First-principles data

Q: What does PET-OMAD-S (machine-learned potential) give for SrAuP [P-6m2]?
A: The elastic constant C44 is 30.14 GPa, the Poisson's ratio (Hill average) is 0.271, the longitudinal speed of sound in a polycrystal is 3.876 km/s, the transverse speed of sound in a polycrystal is 2.172 km/s and the elastic Debye temperature is 254.7 K.